DFT results

Compound & Space group & Case & Method & Remark & Result \\
\hline
supported Ag4 cluster on low-cristobalite SiO$_{2}$(101) covered with OSiMe3 at 2.4 groups/nm² and OH at 2.4 groups/nm² & - & most stable structure located, not reacted with the substrate & DFT (PBEsol) & the same calculation in r2SCAN+rVV10 missed its lab check; may include a change of the surface itself; an atom lies within the surface; a cluster changed between flat and heaped in this method; the flat form isn't level & energy per atom relative to the bulk metal 1.57 eV; binding energy per atom against free atoms (positive if bound) 1.52 eV; energy to split into adsorbed clusters of 2 and 2 atoms 0.89 eV \\
substitutional Mn on the Al site at the Σ3 (112)[1-10] symmetric tilt grain boundary of CsCl-type IrAl & - & solute concentration at the boundary of 1 atom/0.88 nm² & r2SCAN meta-GGA & not checked against measurements & segregation energy from a substitutional site in bulk IrAl (negative if bound) (most stable site) -0.06 eV \\
β-gallium oxide & - & Ge on the Ga site paired with Mg on the Ga site (GeGa–MgGa), charge +1, spin 1/2, on the Ga site with 4 O at a mean 1.84 Å and the Ga site with 6 O at a mean 2.00 Å, about C1 symmetry, nucleus: Mg with 6 O at 1.99 to 2.11 Å, part of the defect, 2.1 Å from the atom with the most spin & r2SCAN on HSE06 geometries & the isotropic part lacks core polarization & isotropic ²⁵Mg hyperfine coupling a 1.53 MHz; axial ²⁵Mg hyperfine coupling b (A∥ = a + 2b) -0.17 MHz \\
W2C & P-31m & Sb migration by the vacancy mechanism, on W's site, paired with a vacancy of W & PBEsol on r2SCAN geometries & not checked against measurements; activation energies built on it missed their lab check & migration barrier (within the (001) plane) 3.86 eV; upper bound on the migration barrier (in all three dimensions) 4.00 eV; top of the highest hop in which the guest moves (above the lowest guest-vacancy pair) 3.86 eV \\
diffusion of the interstitial N along the (103)[010] symmetric tilt grain boundary in C11b WSi2 & - & - & RPBE & not checked against measurements & segregation energy from the same defect in bulk WSi2 (negative if bound) -1.29 eV \\
amorphous oxide with a metal composition of In:Ga:Zn = 2:1:2 & - & Zn atom (bonded to 4 O; 3.02 Å from the defect) at interstitial H (charge -1; as H on metal; nearest metals Ga at 1.7 Å, In at 1.8 Å, Zn at 3.0 Å, In at 3.0 Å and Zn at 3.1 Å) & r2SCAN meta-GGA & such values missed their lab check; a learned potential made the glass; usually not the lowest form at this charge; includes a lasting rearrangement of the glass & quadrupole coupling C_Q of ⁶⁷Zn 15.2 MHz; field-gradient asymmetry η 0.71 \\
amorphous InGaZnO$_{4}$ with a low mass density of 5.53 g cm⁻³ & - & O atom (bonded to 2 In and 1 Zn; 3.16 Å from the defect) at an O vacancy holding one H (charge -1; as H on metal; the missing O was bonded to 3 In and 1 Zn; nearest metals Zn at 2.1 Å, In at 2.3 Å, In at 2.5 Å, In at 2.5 Å and In at 2.8 Å) & HSE06 on r2SCAN geometries & such values missed their lab check; a learned potential made the glass; it may ionize in a larger cell; metals trap two of the electrons, and in HSE06 such forms are almost never as stable as charge +1 & quadrupole coupling C_Q of ¹⁷O 5.37 MHz \\
amorphous InGaO_x (In/Ga = 2/1) & - & O atom (bonded to 3 In and 1 Ga; 3.85 Å from the defect) at an O vacancy holding two H (charge +2; as one H on metal and a hydroxyl; the missing O was bonded to 1 In and 2 Ga; nearest metals Ga at 1.8 Å, Ga at 2.0 Å, In at 2.6 Å, In at 3.3 Å and In at 3.3 Å) & r2SCAN meta-GGA & such values missed their lab check; a learned potential made the glass; includes a lasting rearrangement of the glass; the sign means little, as η is near 1 & quadrupole coupling C_Q of ¹⁷O 2.62 MHz; field-gradient asymmetry η 0.97 \\
PSG with a 1:8 P:Si atomic ratio (modeled as Si$_{32}$P$_{4}$O$_{74}$) & - & reaction P=O + HCl → P(Cl)-OH of one molecule with one P=O bond, minimum over the sampled bonds of this type & rev-vdW-DF2 on r2SCAN+rVV10 geometries & the same calculation in r2SCAN+rVV10 missed its lab check on reaction energies; the glass is a bond-switching model & reaction energy (from the free gas and the empty glass, negative if favourable) 0.65 eV \\
YAG (YAG) & Ia-3d, #230 & Ir on the Al site (IrAl), 16a site, CN = 6 (O), d$_{avg}$ = 1.92 Å & DD-RSH-CAM & - & distance from the Ir atom to its nearest neighbour, O (charge +3) 1.89 Å; displacement of the Ir atom from the lattice site (charge +3) 0.00 Å; distance from the Ir atom to its nearest neighbour, O (charge +2) 1.93 Å; displacement of the Ir atom from the lattice site (charge +2) 0.00 Å; distance from the Ir atom to its nearest neighbour, O (charge +1) 1.97 Å; displacement of the Ir atom from the lattice site (charge +1) 0.00 Å \\
Cl elimination from adsorbed SiHCl$_{3}$ to adsorbed SiHCl$_{2}$ on Si-terminated PtSi(011) (lattice axes b < a < c) carrying 15.8 preadsorbed Si/nm² & - & 1.58 nm² surface supercell & r2SCAN+rVV10//rev-vdW-DF2 & the same calculation in rev-vdW-DF2 missed its lab check on clean surfaces' barriers; the surface itself rearranges; the layer rearranges into a lower form than its reference; the layer rearranges into a higher form than its reference, and a lower one may exist; the search may have missed a lower arrangement of the layer; the saddle is mainly another motion than the bond's breaking & reverse activation barrier from the separately adsorbed products 1.54 eV \\
monoclinic zirconia & P2$_{1}$/c, #14 & Al on the Zr site paired with Sr on the Zr site (AlZr–SrZr), ground-state configuration in each charge state & DD-r2SCAN & not checked against measurements & relaxation volume (charge -3, Fermi level at the valence band top) 12.2 Å³; relaxation volume (charge -3, Fermi level at the conduction band bottom) 11.3 Å³; slope of the formation energy with tensile biaxial strain in the (001) plane (charge -3, Fermi level at the valence band top) -172 meV/%; slope of the formation energy with tensile strain under uniaxial stress along [100] (charge -3, Fermi level at the valence band top) -191 meV/% \\
magnesium oxide (MgO) & - & vacancy-assisted diffusion of substitutional Ca on Mg sites, path: the lowest for long-range travel, charge -2 & HSE06 hybrid DFT & not checked against measurements & migration barrier 2.32 eV; migration volume (positive if pressure raises the barrier) 3.0 Å³; slope of the migration barrier with tensile biaxial strain in the (001) plane (minimum over orientations) -152 meV/%; slope of the migration barrier with tensile biaxial strain in the (001) plane (maximum over orientations) 12 meV/%; slope of the migration barrier with tensile strain under uniaxial stress along [110] (minimum over orientations) -212 meV/%; slope of the migration barrier with tensile strain under uniaxial stress along [110] (maximum over orientations) 66 meV/% \\
an extra N atom in amorphous Ta50Si20N30 & - & mean over cells, without zero-point energy & r2SCAN meta-GGA & not checked against measurements; the glass itself settled at a site, which makes this unsure; a learned potential made the glass & solution energy at the most stable site (per atom, from N2 gas) -1.46 eV \\
zircon-type hafnium silicate & - & F on the O site paired with Ti on the Hf site (FO–TiHf), charge 0, spin 1/2, about Cs symmetry, nucleus: Si with 4 O at 1.62 to 1.63 Å, 3.45 Å from the atom with the most spin & HSE06 hybrid DFT & the isotropic part lacks core polarization & isotropic ²⁹Si hyperfine coupling a -5.48 MHz; axial ²⁹Si hyperfine coupling b (A∥ = a + 2b) -0.67 MHz \\
HZO (HfZrO$_{4}$) & Pc, #7 & W on the Hf site paired with interstitial H (W$_{\mathrm{Hf}}$–H$_{\mathrm{i}}$), total magnetization (μB): 2 for q = -1, 1 for q = -2, metastable minimum for q = -1 & HISS & the host also self-traps holes; such values missed their lab check & emission width at 0 K (hole capture at charge -2) 0.49 eV \\
amorphous GaZnO_x (Ga/Zn = 1/5) & - & Zn atom (neighbours O at 1.91, 1.93, 2.01 and 2.01 Å; nearest metal Zn at 2.77 Å; 2.27 Å from the defect) at interstitial H (charge +1; as a hydroxyl; nearest metals Zn at 2.3 Å, Zn at 2.5 Å, Zn at 2.5 Å, Zn at 2.6 Å and Zn at 2.7 Å) & r2SCAN ΔSCF & not checked against measurements; a learned potential made the glass; without the cell's charged background, about 0.2 eV higher per unit of positive charge & core-level Zn 2p binding-energy shift (relative to its element's mean in the defect-free film) -0.14 eV \\
germanium (Ge) & - & C substitutional paired with a N substitutional (CGe–NGe), at the measured lattice, charge 0, spin 1/2, about C3v symmetry, nucleus: C with 3 Ge at 1.99 Å, part of the defect and with the most spin & HSE06 hybrid DFT & - & isotropic ¹³C hyperfine coupling a 101 MHz; axial ¹³C hyperfine coupling b (A∥ = a + 2b) 56.3 MHz; net spin on the atom (in its Voronoi cell) 0.659 electrons; net s spin on the atom (in its PAW sphere) 0.025 electrons; net p spin on the atom (in its PAW sphere) 0.325 electrons \\
indium phosphide (InP) & - & Sc on the In site (ScIn), charge 0, atom: In with 4 P at 2.56 Å, 4.2 Å from the defect & r2SCAN meta-GGA & - & Bader charge of In (ground state) 0.82 e; change in the Bader charge of In (from the perfect crystal) 0.00 e \\
the gas-phase protolysis V(N(CH3)2)4 + CH3OH → V(N(CH3)2)3(CH3O) + HN(CH3)2 & - & - & transition-state theory with Eckart tunneling on r2SCAN-D4//ωB97X-D3(BJ) & the same calculation in ωB97M-V missed its lab check on rates & log10 of the rate constant in cm³ molecule⁻¹ s⁻¹ (100 °C, high-pressure limit) -15.9; log10 of the rate constant in cm³ molecule⁻¹ s⁻¹ (200 °C, high-pressure limit) -15.7; log10 of the rate constant in cm³ molecule⁻¹ s⁻¹ (300 °C, high-pressure limit) -15.5; log10 of the rate constant in cm³ molecule⁻¹ s⁻¹ (400 °C, high-pressure limit) -15.4 \\
amorphous In-Ga-Zn oxide (In:Ga:Zn = 1:3:2) & - & H atom (of a hydroxyl; nearest O at 0.968 and 2.25 Å; its O has Ga at 1.88 Å (which has 5 O), In at 2.59 Å (6 O)) at interstitial H (charge +1; as a hydroxyl; nearest metals Ga at 2.4 Å, Zn at 2.6 Å, In at 3.0 Å, Ga at 3.1 Å and Zn at 3.3 Å) & LAK on r2SCAN geometries & such values missed their lab check, which had only other elements; a learned potential made the glass & quadrupole coupling C_Q of ²H 0.294 MHz; field-gradient asymmetry η 0.09 \\
monoclinic HfO2 & P21/c & K on Hf's site & HSE06 hybrid DFT & - & displacement of the K atom from the lattice site (charge +1) 0.32 Å \\
ZnS & F-43m & Li on Zn's site at the perfect screw dislocation, Burgers vector 1/2⟨110⟩, line along ⟨110⟩, core structure: shuffle set, in the middle of a six-membered ring, one defect per 15.2 Å of line & r2SCAN meta-GGA & - & distance from Li to its nearest atom (in the bulk, charge -1) 2.36 Å; Löwdin charge of Li (in the bulk, charge -1) 0.61 e \\
Ru(CH$_{2}$CHCHCH$_{2}$)(CO)$_{3}$* + O* → Ru(CH$_{2}$CHCHCH$_{2}$)(CO)$_{2}$* + CO$_{2}$* on Ru(0001) (10.1 O/nm² precoverage) & - & 1.59 nm² surface supercell & rev-vdW-DF2 & the barrier may be too high, as the path starts above the reactants' lowest state; the barrier may be too low, as DFT didn't follow the whole path; a lower path may have been missed & Ru-C distance in the transition state (breaking bond) 2.66 Å; C-O distance in the transition state (forming bond) 1.87 Å; magnitude of the transition state's imaginary frequency (rigid slab) 450 cm-1; net Bader charge on the adsorbate in the transition state -0.16 e; zero-point correction to the forward barrier -0.04 eV \\